Calculated properties

According to r²SCAN molecular dynamics, a recoil event initiated on the carbon sublattice of cubic silicon carbide (space group F-43m) (individual trajectory, 184-atom cell, T = 0 K, struck atom bound to 4 Si atoms and given 46.9 eV of kinetic energy, directed about 3° from [-1-1-1] and 3° from the direction of a bonding partner, Si atom 1.9 Å forward along the recoil axis at a lateral offset of 0.1 Å) has a kinetic energy of the struck atom (at 269.8 fs) of 0.26 eV.
According to r²SCAN molecular dynamics, a recoil event initiated on the oxygen sublattice of hafnium oxide (monoclinic baddeleyite structure, axes a < b < c, β = 99°, bonded to 3 Hf, 192-atom cell at 0 K, kicked about 3° off the line of one of its bonds, away from that neighbour, 33° from pointing at a bonded neighbour, 112° from the c axis, on a line that passes 1.0 Å from the O atom 2.3 Å ahead, one trajectory after a recoil of 29.7 eV) has a kinetic energy of the struck atom (at 28.08 fs) of 4.82 eV, a kinetic energy of the struck atom (at 41.54 fs) of 1.84 eV, a kinetic energy of the struck atom (at 63.54 fs) of 0.09 eV, a kinetic energy of the struck atom (at 93.88 fs) of 0.14 eV, a kinetic energy of the struck atom (at 139.16 fs) of 0.13 eV and a kinetic energy of the struck atom (at 207.87 fs) of 0.09 eV.
According to r²SCAN molecular dynamics, a recoil event initiated on the silicon sublattice of cubic silicon (space group Fd-3m) (single 17.2 eV recoil along [1 0.31 -0.38] in a 144-atom cell at 0 K, 4-fold Si coordination, launched 56° from the vector to a bonded neighbour, initial line of flight passing 0.2 Å from the Si atom 4.5 Å ahead) has a kinetic energy of the struck atom (at 4.17 fs) of 16.07 eV, a kinetic energy of the struck atom (at 5.24 fs) of 15.53 eV, a kinetic energy of the struck atom (at 7.44 fs) of 14.37 eV, a kinetic energy of the struck atom (at 10.91 fs) of 12.81 eV, a kinetic energy of the struck atom (at 17.07 fs) of 11.28 eV and a kinetic energy of the struck atom (at 25.06 fs) of 8.72 eV.
According to r²SCAN molecular dynamics, a recoiling Si atom in SiGe (space group F-43m) (bonded to 4 Ge, 144-atom cell at 0 K, kicked about 3° off [100], 53° from pointing at a bonded neighbour, on a line that passes 1.8 Å from the Ge atom 4.2 Å ahead, one trajectory after a recoil of 18.8 eV) has a kinetic energy of the struck atom (at 36.44 fs) of 7.55 eV, a kinetic energy of the struck atom (at 55.5 fs) of 0.19 eV, a kinetic energy of the struck atom (at 82.8 fs) of 0.53 eV, a kinetic energy of the struck atom (at 122.29 fs) of 0.98 eV, a kinetic energy of the struck atom (at 187.2 fs) of 0.88 eV and a kinetic energy of the struck atom (at 277.9 fs) of 0.65 eV.
According to r²SCAN molecular dynamics, a recoil event initiated on the oxygen sublattice of alumina (α-Al2O3 structure type, 4 coordinating Al atoms, supercell of 190 atoms at 0 K, launched along [-0.23 1 -0.77 0.51] with 39.1 eV of kinetic energy, 55° from the vector to a coordinating atom, O atom 2.6 Å ahead lying 0.7 Å off the recoil line, individual trajectory) has a kinetic energy of the struck atom (at 27.37 fs) of 4.42 eV, a kinetic energy of the struck atom (at 42.4 fs) of 1.32 eV, a kinetic energy of the struck atom (at 62.84 fs) of 0.74 eV, a kinetic energy of the struck atom (at 92.33 fs) of 0.27 eV, a kinetic energy of the struck atom (at 138.94 fs) of 0.23 eV and a kinetic energy of the struck atom (at 208.87 fs) of 0.03 eV.